Computed values

PBE0-D3(BJ) run on gas-phase reaction Mo(cod)(CO)4 → Mo(CO)4 + cod, cod: 1,5-cyclooctadiene finished: shortest Mo-C separation between the reactant's central atom and its leaving ligand = 2.426 Å, longest Mo–C distance to the leaving group in the reactant = 2.438 Å, Σ(Wiberg-Mayer bond orders) to the leaving ligand = 1.05, net charge on the dissociating ligand in the undissociated reactant from Bader analysis = -0.12 e, vertical bond dissociation energy, electronic energy only = 306 kJ/mol
DFT-r2SCAN run on amorphous In-Zn-O with In:Zn = 5:1, O atom (neighbours In at 2.05 Å (which has 5 O), In at 2.20 Å (5 O), In at 2.23 Å (6 O); 2.36 Å from the defect) at an O vacancy (charge +1; the missing O was bonded to 3 In; nearest metals In at 1.9 Å, In at 2.0 Å, In at 2.1 Å, In at 3.5 Å and In at 3.8 Å) (remark: not checked against measurements; a learned potential made the glass; it may ionize in a larger cell; this form is never the stable one in HSE06) finished: ¹⁷O Fermi contact term = -55.4 MHz, smallest-magnitude principal value of the ¹⁷O hyperfine tensor = -48.8 MHz, ¹⁷O HFC tensor principal value of intermediate magnitude = -49.0 MHz, oxygen-17 principal hyperfine parameter A of largest magnitude = -68.5 MHz
ωB97X-D3(BJ) run on gaseous CoBr(CO)3⁻, doublet, anion of: bromotricarbonylcobalt finished: ZPE = 0.653 eV, lowest harmonic vibrational wavenumber = 43 cm⁻¹, maximum harmonic wavenumber ν̃_max = 2111 cm⁻¹
optB86b-vdW run on intermediate structure of parallel bilayer WSe2 halfway between the AbA BcB and AbA CaC configurations, under -4% biaxial strain, stacking listed bottom to top, anions in uppercase (remark: not checked against measurements; sensitive to the choice of valence shells) finished: total energy minus that of the AbA BcB stacking sequence = 13.04 meV per unit cell, interlayer spacing d (between the facing atomic planes) = 3.366 Å
B2GP-PLYP-D3(BJ)//ωB97X-D3(BJ) run on electron-induced dipolar dissociation of gaseous C2H3Cl into H⁻ and CH2CCl⁺, parent molecule: chloroethylene (remark: not checked against measurements) finished: reaction threshold energy from thermochemistry at 0 K = 12.15 eV
RPBE on rescaled r²SCAN geometries run on RuAl (Pm-3m), free-standing 1.48 nm thick (110) film, 7 atomic layers (remark: functionals differ widely on its moments) finished: maximum atomic magnetic moment = 0.00 Bohr magnetons
LAK on r²SCAN geometries run on a-In–Ga–Zn–O with cation ratio In:Ga:Zn = 3:1:2, H atom (neighbours In at 1.88 Å (which has 5 O), In at 2.05 Å (4 O); nearest O at 2.56 and 2.57 Å) at an O vacancy holding two H (charge 0; as two H on metals; the missing O was bonded to 2 In and 1 Ga; nearest metals Ga at 1.8 Å, In at 2.1 Å, In at 2.4 Å, Ga at 3.4 Å and Zn at 3.5 Å) (remark: such values missed their lab check, which had only other elements; a learned potential made the glass) finished: ²H QCC (C_Q) = 0.038 MHz, EFG asymmetry parameter η = 0.58
harmonic transition-state theory on RPBE//rev-vdW-DF2 run on the reaction Nb(CO)3* → Nb(CO)2* + CO* on Si-terminated NbSi2(10-12) finished: 200 °C forward rate constant, log10(k/s⁻¹) = 8.9, 300 °C forward rate constant, log10(k/s⁻¹) = 9.5, 400 °C forward rate constant, log10(k/s⁻¹) = 9.9, log10(k_rev/s⁻¹) at 300 °C, per site at unit coverages = 9.1
DFT-r2SCAN run on rhombohedral barium titanium oxide, interstitial Cl atom (Cl_i) (remark: the guest may have taken a host atom's site; this charge state isn't settled) finished: Bader charge of the Cl atom in charge state +1 = -0.71 e, Bader charge of the Cl atom in charge state -1 = -0.70 e
PBEsol at r²SCAN's lattice run on gallium(III) nitride (GaN), F–H complex (F_N–H_i), charge +1, C1 symmetry, local vibrational mode: the 2nd highest of 4 finished: ω_harm (72-site cell, 1 k-point) = 958 cm⁻¹
ωB97M-V/C-PCM//B3LYP-D4 run on wet chemical oxidation of the Si-Si bond of Si(SiH3)3-SiH3 (Si cluster model) with aqueous H2O2, 3 additional explicit water molecules, 1 M etchant, stepwise oxidation (remark: this method missed its lab check; the change with temperature is unreliable) finished: per-bond log10 TST rate (rate in s⁻¹) for 1 M etchant at T = 80 °C = -9.6
LC-ωPBE-D3(BJ)/SMD//B3LYP-D4 run on Si–Si bond rupture in aqueous medium with HF2⁻ as the etching species (silicon represented by the cluster Si(SiH3)3–SiH3), with 3 extra explicit water molecules and 1 M etchant, via an associative route (remark: this method missed its lab check; the change with temperature is unreliable) finished: per-bond log10 TST rate (rate in s⁻¹) for 1 M etchant at T = 80 °C = -10.9